formula & system & functional & remark & result \\
\hline
solid Cd(diglyme)(hfac)2 & molecular crystal, space group P-1, 4 formula units per primitive cell & rev-vdW-DF2 & this method missed its lab check on differences between like compounds; melting and decomposition are ignored; this method overstates metal-organics' vapor pressures, on average over tenfold; this functional's sublimation energies depend on the pseudopotentials & log10 of the vapor pressure in Pa (25 °C) -3.2; log10 of the vapor pressure in Pa (75 °C) 0.1; log10 of the vapor pressure in Pa (125 °C) 2.6; log10 of the vapor pressure in Pa (175 °C) 4.5; sublimation temperature at a vapor pressure of 1 Torr 388 K \\
solid Mo(C9H14N2)(CO)5 (C9H14N2 has SMILES C=CCN1[C-]=[N+](CC=C)CC1) & molecular crystal, space group P21/c, 4 formula units per primitive cell, hypothetical packing copied from the W analogue & rev-vdW-DF2 & this method missed its lab check on differences between like compounds; melting and decomposition are ignored; this method overstates metal-organics' vapor pressures, on average over tenfold; this functional's sublimation energies depend on the pseudopotentials & log10 of the vapor pressure in Pa (25 °C) -2.7; log10 of the vapor pressure in Pa (50 °C) -1.0; log10 of the vapor pressure in Pa (100 °C) 1.6; log10 of the vapor pressure in Pa (150 °C) 3.7; sublimation temperature at a vapor pressure of 1 Torr 384 K \\
V(C$_{5}$H$_{5}$)$_{2}$ in solid form & molecular crystal, space group P21/c, 2 formula units per primitive cell & rev-vdW-DF2 & this method missed its lab check on differences between like compounds; melting and decomposition are ignored; this method overstates metal-organics' vapor pressures, on average over tenfold; this functional's sublimation energies depend on the pseudopotentials & log10 of the vapor pressure in Pa (0 °C) -0.6 \\
solid Pb(C4H10NS)2 (C4H10NS has SMILES CN(C)CC[S-]) & molecular crystal, space group P212121, 4 formula units per primitive cell, an ordered model of a disordered crystal & r2SCAN-D4//rev-vdW-DF2 & the same calculation in rev-vdW-DF2 missed its lab check on differences between like compounds; melting and decomposition are ignored; this method overstates metal-organics' vapor pressures, on average over tenfold & log10 of the vapor pressure in Pa (25 °C) -3.8; log10 of the vapor pressure in Pa (125 °C) 1.2; log10 of the vapor pressure in Pa (175 °C) 2.9; log10 of the vapor pressure in Pa (225 °C) 4.2; sublimation temperature at a vapor pressure of 1 Torr 423 K \\
solid Gd(thd)3(bipy) & molecular crystal, space group P-1, 2 formula units per primitive cell, hypothetical packing copied from the Dy analogue & PBE0-D4//rev-vdW-DF2 & the same calculation in rev-vdW-DF2 missed its lab check on differences between like compounds; melting and decomposition are ignored; this method overstates metal-organics' vapor pressures, on average over tenfold & log10 of the vapor pressure in Pa (25 °C) -7.1; log10 of the vapor pressure in Pa (200 °C) 4.0; log10 of the vapor pressure in Pa (250 °C) 5.8; log10 of the vapor pressure in Pa (300 °C) 7.2; sublimation temperature at a vapor pressure of 1 Torr 431 K \\
solid Fe(C6H4NS)(C5H5) & molecular crystal, space group Pnma, 4 formula units per primitive cell & rev-vdW-DF2 & this method missed its lab check on differences between like compounds; melting and decomposition are ignored; this method overstates metal-organics' vapor pressures, on average over tenfold; this functional's sublimation energies depend on the pseudopotentials & log10 of the vapor pressure in Pa (25 °C) -2.1; log10 of the vapor pressure in Pa (75 °C) 0.5; log10 of the vapor pressure in Pa (125 °C) 2.4; log10 of the vapor pressure in Pa (175 °C) 3.9; sublimation temperature at a vapor pressure of 1 Torr 390 K \\
solid Cr(C6H5F)(CO)3 (C6H5F has SMILES Fc1ccccc1) & molecular crystal, space group P21/c, 4 formula units per primitive cell & r2SCAN-D4//rev-vdW-DF2 & the same calculation in rev-vdW-DF2 missed its lab check on differences between like compounds; melting and decomposition are ignored; this method overstates metal-organics' vapor pressures, on average over tenfold & log10 of the vapor pressure in Pa (25 °C) -0.3; log10 of the vapor pressure in Pa (75 °C) 2.0; log10 of the vapor pressure in Pa (125 °C) 3.8; sublimation temperature at a vapor pressure of 1 Torr 351 K \\
solid Tl(C12H28NP2S2) (C12H28NP2S2 has SMILES CC(C)P(=S)(N=P([S-])(C(C)C)C(C)C)C(C)C) & molecular crystal, space group P-1, 2 formula units per primitive cell & r2SCAN+rVV10//rev-vdW-DF2 & the same calculation in rev-vdW-DF2 missed its lab check on differences between like compounds; melting and decomposition are ignored; the crystal's vibrations may need more k-points & log10 of the vapor pressure in Pa (25 °C) -8.8; log10 of the vapor pressure in Pa (150 °C) -0.9; log10 of the vapor pressure in Pa (200 °C) 1.1; log10 of the vapor pressure in Pa (250 °C) 2.6; sublimation temperature at a vapor pressure of 1 Torr 506 K \\
Dy(C$_{5}$H$_{5}$)$_{2}$Cl in solid form & chain structure, space group P212121, 4 formula units per primitive cell & r2SCAN+rVV10//rev-vdW-DF2 & the same calculation in rev-vdW-DF2 missed its lab check on differences between like compounds; melting and decomposition are ignored; a very soft mode may overstate the entropy and pressure & log10 of the vapor pressure in Pa (25 °C) -8.6; log10 of the vapor pressure in Pa (175 °C) 0.1; log10 of the vapor pressure in Pa (225 °C) 1.8; log10 of the vapor pressure in Pa (275 °C) 3.2; sublimation temperature at a vapor pressure of 1 Torr 508 K \\
solid Cu(C10H12NO)2 (C10H12NO has SMILES CC(C)N=c1cccccc1[O-]) & molecular crystal, space group P41212, 4 formula units per primitive cell & PBE0-D4//rev-vdW-DF2 & the same calculation in rev-vdW-DF2 missed its lab check on differences between like compounds; melting and decomposition are ignored; this method overstates metal-organics' vapor pressures, on average over tenfold & log10 of the vapor pressure in Pa (25 °C) -6.0; log10 of the vapor pressure in Pa (150 °C) 1.1; log10 of the vapor pressure in Pa (200 °C) 2.9; log10 of the vapor pressure in Pa (250 °C) 4.3; sublimation temperature at a vapor pressure of 1 Torr 451 K \\
Cu(hfac)2(s) & molecular crystal, space group P-1, 1 formula unit per primitive cell & r2SCAN-D4//rev-vdW-DF2 & the same calculation in rev-vdW-DF2 missed its lab check on differences between like compounds; melting and decomposition are ignored; this method overstates metal-organics' vapor pressures, on average over tenfold; a very soft mode may overstate the entropy and pressure & log10 of the vapor pressure in Pa (25 °C) -1.2; log10 of the vapor pressure in Pa (50 °C) 0.4 \\
solid Cd2(C7H14NS2)4 (C7H14NS2 has SMILES CC(C)N(C(=S)[S-])C(C)C) & molecular crystal, space group P21/c, 2 formula units per primitive cell & PBE0-D4//rev-vdW-DF2 & the same calculation in rev-vdW-DF2 missed its lab check on differences between like compounds; melting and decomposition are ignored; this method overstates metal-organics' vapor pressures, on average over tenfold & log10 of the vapor pressure in Pa (25 °C) -9.7; log10 of the vapor pressure in Pa (225 °C) 1.7; log10 of the vapor pressure in Pa (275 °C) 3.3; log10 of the vapor pressure in Pa (325 °C) 4.5; sublimation temperature at a vapor pressure of 1 Torr 510 K \\
solid Ga2(C5H9O2)2(C4H9)4 (C5H9O2 has SMILES [O-]CC1CCCO1, C4H9 has SMILES [CH2-]C(C)C) & molecular crystal, space group P-1, 1 formula unit per primitive cell, hypothetical packing copied from the Al analogue & r2SCAN-D4//rev-vdW-DF2 & the same calculation in rev-vdW-DF2 missed its lab check on differences between like compounds; melting and decomposition are ignored; this method overstates metal-organics' vapor pressures, on average over tenfold & log10 of the vapor pressure in Pa (25 °C) -5.2; log10 of the vapor pressure in Pa (150 °C) 2.5; log10 of the vapor pressure in Pa (200 °C) 4.4; log10 of the vapor pressure in Pa (250 °C) 5.9; sublimation temperature at a vapor pressure of 1 Torr 416 K \\
solid Ag(C10H10F7O2)(PEt3) (C10H10F7O2 has SMILES CC(C)(C)C(=O)C=C([O-])C(F)(F)C(F)(F)C(F)(F)F) & molecular crystal, space group Pbcn, 8 formula units per primitive cell & r2SCAN+rVV10//rev-vdW-DF2 & the same calculation in rev-vdW-DF2 missed its lab check on differences between like compounds; melting and decomposition are ignored; a very soft mode may overstate the entropy and pressure & log10 of the vapor pressure in Pa (150 °C) 0.0 \\
solid Fe(C5H4F)2 (C5H4F has SMILES Fc1cc[cH-]c1) & molecular crystal, space group P21/c, 4 formula units per primitive cell & rev-vdW-DF2 & this method missed its lab check on differences between like compounds; melting and decomposition are ignored; this method overstates metal-organics' vapor pressures, on average over tenfold; this functional's sublimation energies depend on the pseudopotentials & log10 of the vapor pressure in Pa (0 °C) -0.5; log10 of the vapor pressure in Pa (25 °C) 0.9; log10 of the vapor pressure in Pa (50 °C) 2.0; log10 of the vapor pressure in Pa (100 °C) 3.8; sublimation temperature at a vapor pressure of 1 Torr 326 K \\
solid Sn3(Me)6S3 & molecular crystal, space group P21/c, 8 formula units per primitive cell & rev-vdW-DF2 & this method missed its lab check on differences between like compounds; melting and decomposition are ignored; this method overstates metal-organics' vapor pressures, on average over tenfold; this functional's sublimation energies depend on the pseudopotentials & log10 of the vapor pressure in Pa (25 °C) -2.6; log10 of the vapor pressure in Pa (75 °C) 0.2; log10 of the vapor pressure in Pa (125 °C) 2.3; log10 of the vapor pressure in Pa (175 °C) 3.9; sublimation temperature at a vapor pressure of 1 Torr 393 K \\